Computed values

- Mo2Co2Ni (No. 139), (110) plane strained biaxially by +2.25%, remaining dimensions unchanged: DFT (PBEsol) near-Fermi-level density of states (DOS, window half-width ≈ 0.2 eV) 1.162 states/eV per atom, degree of spin polarisation around EF -56.59 %, max. atomic spin moment ms 1.174 Bohr magnetons, elastic strain energy 18.98 meV/atom, avg. in-plane stress (+ = tension) 10.32 GPa
- BiTe (No. 225): DFT (LDA) near-Fermi-level density of states (DOS, window half-width ≈ 0.2 eV) 0.734 states/eV per atom, average vF 12.83 10⁵ m/s
- Hf4CoCu (No. 12), ε_[010] = -1.5%, uniaxial: DFT (PBE) near-Fermi-level density of states (DOS, window half-width ≈ 0.2 eV) 0.761 states/eV per atom, degree of spin polarisation around EF 3.14 %, max. atomic spin moment ms 0.837 Bohr magnetons, elastic strain energy 2.043 meV/atom, uniaxial stress (+ tensile, − compressive) -2.529 GPa
- Lu6ZnGeC2 (No. 123): DFT (PBEsol) near-Fermi-level density of states (DOS, window half-width ≈ 0.2 eV) 0.404 states/eV per atom
- NiAs-type MoN (P63/mmc): DFT (r2SCAN) near-Fermi-level density of states (DOS, window half-width ≈ 0.2 eV) 0.446 states/eV per atom, average vF 7.379 10⁵ m/s
- Zr2Ti3N5 (No. 12), at p = 1.5 GPa: rVV10 near-Fermi-level density of states (DOS, window half-width ≈ 0.2 eV) 0.420 states/eV per atom
- Lu2In3Ga3 (No. 25): WC (remark: doubtful) near-Fermi-level density of states (DOS, window half-width ≈ 0.2 eV) 0.385 states/eV per atom
- TiReSe4 (No. 187), at p = 1 GPa: PBE+D3(BJ) near-Fermi-level density of states (DOS, window half-width ≈ 0.2 eV) 0.754 states/eV per atom, degree of spin polarisation around EF 23.82 %